Cl7CsSn2Tl2 [Imm2, #44] by r2SCAN+rVV10 shifted to the HSE06 gap -> long-wavelength refractive index 2.06, electronic dielectric constant 4.24, n(589 nm) 2.21, optical anisotropy Δn in the long-wavelength limit 0.117, 589 nm birefringence 0.195, constringence 7.1
HoLaS4Tl2 [P2/m, #10] by r2SCAN+rVV10 shifted to the HSE06 gap -> long-wavelength refractive index 2.57, electronic dielectric constant 6.60, n(589 nm) 2.76, optical anisotropy Δn in the long-wavelength limit 0.048, 589 nm birefringence 0.063, absorption threshold for vertical transitions at α = 1 μm⁻¹ 3.15 eV